At the PBE+D3(BJ) level, thallium copper oxide (TlCu7O4) [C2/m] shows a hole mass (harmonic mean over directions) of 0.358 m_e.

According to DFT (PBE), Mg2LaTe3F [P-6m2] has a mean electron mass of 0.36 electron masses.

At the DFT (PBEsol) level, TiNb2CN2 [P3m1] shows a density of states within about 0.2 eV of the Fermi level of 0.429 states/eV per atom, a shear modulus (Hill average) of 165.1 GPa, a Young's modulus (Hill average) of 420.8 GPa, an elastic constant C11 of 522.9 GPa, an elastic constant C12 of 167.8 GPa and an elastic constant C13 of 240.7 GPa.

According to DFT-LDA, tungsten carbide (WC) [F-43m] has a density of states at the Fermi level of 0.480 states/eV per atom, a mean Fermi velocity of 4.764 10⁵ m/s and an energy relative to the WC type structure of 787.0 meV/atom.

According to PBE+D3(BJ), gamma-InSe [R3m] (+2% uniaxial strain parallel to [0001]) has a mean transverse strain of -0.271 %.

According to DFT (PBEsol), ordered Mg0.25Zn0.75O [Amm2] (-3.6% uniaxial strain parallel to [010]) has an energy relative to the unstrained cell of 5.910 meV/atom and a uniaxial stress, positive in tension of -4.375 GPa.

At the DFT-LDA level, fluorite SiO2 shows an energy relative to the C2221 structure of 950.7 meV/atom.

At the RPBE level, hafnium vanadium tungsten carbide (HfVWC2) [R3m] shows a density of states within about 0.2 eV of the Fermi level of 0.318 states/eV per atom.

According to r2SCAN meta-GGA, GaAlNSb [Pmm2] has a lattice constant a of 3.197 Å, a lattice constant b of 4.012 Å, a lattice constant c of 5.740 Å, a density of 5.243 g/cm³ and a mean distance to the nearest neighbour of 2.135 Å.

At the HSE03 level, potassium molybdenum sulfide (KMoS2) [P-1] (-2% uniaxial strain parallel to [100]) shows a calculated band gap of 1.3 eV.

At the PET-MAD-S 1.6 (machine-learned potential) level, TiNbAl6 [C2/m] (remark: without LO-TO splitting) shows a top optical phonon of 349 cm⁻¹.

At the SevenNet-0 (machine-learned potential) level, ordered In1.5Al0.5O3 [R3] (-1% isotropic strain within the (10-10) plane) shows a volume of 12 Å³ per atom.